First-principles data

Calculations on YMn₆SnSi₃Ge₂ [P6̄m2] with PW91 yield a net magnetic moment of 0.9 μB per atom. Calculations on the NbZrCN(110) surface [P4/mmm] (film 9.0 angstroms in thickness) with PBEsol yield a density of states within about 0.2 eV of the Fermi level of 0.406 states/eV per atom.